Computed values

| compound | symmetry | experiment | functional | result |
|---|---|---|---|---|
| KAlF4 | P2/c, #13 | - | r²SCAN | density 2.73 g/cm³; cohesive energy 4.92 eV/atom |
| KAgSe2 | Pmmm | - | r²SCAN | density 4.30 g/cm³; energy above competing phases 65 meV/atom; cohesive energy 2.79 eV/atom; states at Fermi level 0.23 per eV per atom |
| Tl3BrCl2 | P-3m1, #164 | - | r²SCAN+rVV10 | density 7.42 g/cm³; energy above competing phases 5 meV/atom; cohesive energy 2.98 eV/atom |
| Zr3O | R-3c | - | r²SCAN | density 6.68 g/cm³; energy above competing phases -21 meV/atom; cohesive energy 6.50 eV/atom; states at Fermi level 0.34 per eV per atom |
| Sr3Fe2O7 | I4/mmm | - | r²SCAN | density 5.49 g/cm³; energy above competing phases 0 meV/atom; cohesive energy 5.31 eV/atom; states at Fermi level 0.12 per eV per atom |
| CoReO4 | Cmmm, #65 | - | r²SCAN+U | density 7.99 g/cm³; energy above competing phases 2 meV/atom |
| KCaH3 | Pnma, #62 | - | PBE | density 1.54 g/cm³; energy above competing phases 37 meV/atom; cohesive energy 2.30 eV/atom |
| NbOI3 | P-421m | - | r²SCAN+rVV10 | density 5.21 g/cm³; energy above competing phases 2 meV/atom; cohesive energy 4.00 eV/atom |
| LiVO2 | I41/amd, #141 | LiVO2 (R-3m): density = 4.4 g/cm³ | r²SCAN+U | density 4.18 g/cm³; energy above competing phases -28 meV/atom |
| La3SbSe3 | C2, #5 | - | r²SCAN+rVV10 | density 6.56 g/cm³; energy above competing phases -2 meV/atom; cohesive energy 5.49 eV/atom |
| Ce2Co3Si5 | Ibam, #72 | - | r²SCAN | density 6.55 g/cm³; energy above competing phases -18 meV/atom; cohesive energy 5.24 eV/atom; states at Fermi level 0.36 per eV per atom |
| KYb3N | P63/mmc, #194 | - | r²SCAN | density 5.52 g/cm³; energy above competing phases 282 meV/atom; cohesive energy 2.72 eV/atom; states at Fermi level 0.96 per eV per atom |
| ZnB2O4 | R-3 | ZnB2O4 (phase not stated): density = 4.2 g/cm³ (single crystal) | r²SCAN | density 4.25 g/cm³; energy above competing phases 85 meV/atom; cohesive energy 5.87 eV/atom |
| TaNi2Be3 | P6/mmm, #191 | - | r²SCAN | density 8.67 g/cm³; cohesive energy 5.17 eV/atom; states at Fermi level 0.307 per eV per atom |
| SrGa2Bi2 | P63/mmc, #194 | - | r²SCAN | density 6.75 g/cm³; energy above competing phases 30 meV/atom; cohesive energy 2.83 eV/atom; states at Fermi level 0.03 per eV per atom |
| CaTh2Br6 | C2/m, #12 | - | r²SCAN+rVV10 | density 5.86 g/cm³; energy above competing phases 218 meV/atom; cohesive energy 4.27 eV/atom; states at Fermi level 0.49 per eV per atom |